{"formula": "GB diffusion of N in the Σ5 (310)[001] symmetric tilt GB of fcc Cu", "xc": "RPBE", "remark": "the same calculation in r2SCAN missed its lab check", "[001] diffusion activation energy, migration plus any defect formation [eV]": 0.56, "[13̄0] diffusion activation energy, migration plus any defect formation [eV]": 0.82, "minimum activation energy over directions, referenced to bulk diffusion [eV]": -0.30, "activation energy of the triple product sδD_gb minus that of bulk diffusion (easiest direction) [eV]": -1.00}
{"formula": "Ca diffusion in bulk Rh", "xc": "DFT-r2SCAN", "remark": "this method missed its lab check", "Arrhenius activation energy for diffusion, including any point-defect formation term [eV]": 3.16}
{"formula": "diffusion of Cl along the Rh(111)–β-Si₃N₄(0001) coincidence boundary", "case": "coincidence-site match of 25:3 surface cells, θ = 30°, Si₃N₄ strain 2%, 2%", "xc": "DFT-PBEsol", "remark": "the same calculation in r2SCAN missed its lab check; an idealized interface", "[1̄01] diffusion activation energy, migration plus any defect formation [eV]": 3.17, "[12̄1] diffusion activation energy, migration plus any defect formation [eV]": 3.17, "minimum activation energy over directions, referenced to bulk diffusion [eV]": 0.00, "activation energy of the triple product sδD_gb minus that of bulk diffusion (easiest direction) [eV]": -2.22}
{"formula": "Zr diffusion along the coincidence interface of Cu(111) with C-terminated 3C-SiC(-1-1-1)", "case": "matched at 13:9 surface cells, rotated by 13.9°, SiC strained by -1.4% and -1.4%", "xc": "DFT-r2SCAN", "remark": "this method missed its lab check; an idealized interface", "[1̄01] diffusion activation energy, migration plus any defect formation [eV]": 1.59, "[12̄1] diffusion activation energy, migration plus any defect formation [eV]": 1.59, "minimum activation energy over directions, referenced to bulk diffusion [eV]": 0.04, "activation energy of the triple product sδD_gb minus that of bulk diffusion (easiest direction) [eV]": -2.03}